gaseous SbCl2(OtBu)⁺, doublet, cation of: (tert-butoxo)dichloroantimony by ωB97X-D3(BJ) (remark: the ion is at best metastable) → maximum Hirshfeld spin population ρs(Cl) 0.02, Hirshfeld ρ_spin(OtBu) 0.95
gaseous MoCl5(py)⁻, triplet, anion of: pentachloro(pyridine)molybdenum by ωB97X-D3(BJ) → maximum Hirshfeld spin population ρs(Cl) 0.10, Hirshfeld Nα − Nβ on the pyridine ligand 0.03
gaseous NbCl4(NHtBu)⁺, doublet, cation of: (tert-butylamido)tetrachloroniobium by ωB97X-D3(BJ) (remark: the ion is at best metastable) → maximum Hirshfeld spin population ρs(Cl) 0.07, NHtBu Hirshfeld spin population 0.89